Simulation summary

rev-vdW-DF2 predicts that a free-standing 2D crystal of MnFeSe2 (space group P-4m2) (number of layers: 2) has a net moment of 0.60 μB/atom.
GGA-PBE gives LaRu2P2 (space group I4/mmm) an energy of formation of -1.05 eV/atom.
GGA-PBEsol gives Fe substituting for Si (site 2 of 3) in SnSi3Ge4 (space group C2) (1 in 12) a net spin moment of the cell of 2 μB and a largest spin moment on one atom of 1.854 μB.
GGA-PBEsol predicts that a zircon-type BTaO4(110) slab (4.4 Å thin film) has a computed smallest direct gap of 3.007 eV.
PET-OMat-S (machine-learned potential) predicts that Hf(Zr)⁰ (site 3 of 3) in HfZr3O8 (space group P1) (36-atom supercell, elemental reference states) has a defect formation energy of -0.32 eV.
PBE+D3(BJ) predicts that a free-standing 2D crystal of TlGaSeTe (space group R3m) (1L) has a density of states within about 0.2 eV of the Fermi level of 0.102 states/eV per atom.
LDA (VWN) gives a free-standing 2D crystal of germanium monoselenide a computed widest gap near the Fermi level of 0.864 eV and a computed gap between filled and empty levels of 0.864 eV.
r2SCAN meta-GGA gives a Ti4CN3(110) slab (space group P4/mmm) (8.5 Å thin film) (remark: doubtful: it includes the strain energy of another functional's geometry) a surface energy of 1.48 J/m2.
GGA-PBE predicts that InAl2P3 (space group P3m1) has a computed widest gap near the Fermi level of 1.305 eV and a computed gap between filled and empty levels of 1.305 eV.
r2SCAN meta-GGA predicts that the (100) surface of Tl2CdGeTe4 (space group I-42m) (12.5 Å film) has a computed smallest direct gap of 1.089 eV.
WC predicts that a cubic boron monophosphide(110) slab (14.4 Å thin film) (remark: doubtful: it includes the strain energy of another functional's geometry) has a surface energy of 2.22 J/m2.
GGA-PBE predicts that N(i)⁰ in Co8Si3Ge (space group Pm) (supercell size: 24 atoms) has a density of states within about 0.4 eV of the Fermi level of 0.881 states/eV per atom, a spin polarisation near the Fermi level of -16.65 %, a net spin moment of the cell of 7.079 μB and a largest spin moment on one atom of 0.662 μB.